DFT results

TiMo₂Si₂C₅ (P3m1) was studied in PBEsol, where its ΔH_f equals 0.1 eV/atom.

Li3TaSe4 (P-43m) was studied in HSE06, where its ΔH_f equals -1.2 eV/atom.

Within r2SCAN+D3(BJ), HfTiSe₂Te₂ (Pm) is found to have a ΔH_f of -1.2 eV/atom.

zirconium ruthenium rhodium boride (ZrRuRh₂B) (P4/mmm) was studied in r2SCAN, where its ΔH_f equals -0.7 eV/atom.

scandium copper nickel boride (ScCu₂NiB) (P4/mmm) was studied in PBEsol, where its ΔH_f equals -0.2 eV/atom.

the Ti-Cu-Al compound TiCu₃Al₄ (P4/mmm) was studied in HSE06, where its ΔH_f equals -0.2 eV/atom.

Within LDA, RbKO (F-43m) is found to have a ΔH_f of -1.2 eV/atom.

Within r2SCAN+SOC, the Y-Cu-Al compound YCu₂Al₃ (P6/mmm) is found to have a ΔH_f of -0.5 eV/atom.

Within PBEsol, the Ba-Mg-Pd-In compound BaMgPd₂In₂ (P-3m1) is found to have a ΔH_f of -0.6 eV/atom.

Within PBEsol, the Ta-Ti-Mo compound TaTi₂Mo₉ (Immm) is found to have a ΔH_f of -0.1 eV/atom.

Within PBEsol, lanthanum cobalt silicide (LaCoSi) (P4/nmm) is found to have a ΔH_f of -0.7 eV/atom.

Within AM05, sodium lead antimonide (NaPbSb) (P6₃mc) is found to have a ΔH_f of -0.2 eV/atom.